Computed values

formula  functional  O-H bond length in the transition state (breaking bond) [Å]  modulus of the imaginary harmonic frequency of the transition structure on a rigid slab [cm-1]  net Bader charge of the adsorbate at the transition state [e]  zero-point energy correction to the forward activation energy [eV]
the reaction COOH* → CO2* + H* on Mo(110)  rev-vdW-DF2  1.30  1477  -1.33  -0.20
H–O bond scission of OH* to H* + O* over Ru(0001)  rev-vdW-DF2  1.33  1391  -0.65  -0.15